First-principles data

Sn-119 Mossbauer data on Zn2Ga6Sn in No. 123 was studied in r2SCAN meta-GGA, where its δ_IS (Sn, rel. to CaSnO3 or SnO2) equals 2.86 mm/s, its Sn quadrupole splitting equals -0.46 mm/s, its electric field gradient V_zz at Sn equals 5.57 ×10²¹ V/m² and its tin electric field gradient (EFG) asymmetry parameter equals 0.00.
Within r2SCAN meta-GGA, Zr3SnO in No. 63 is found to have a real permittivity ε′ at 633 nm of 2.0 and an imaginary part of the dielectric function at 633 nm of 19.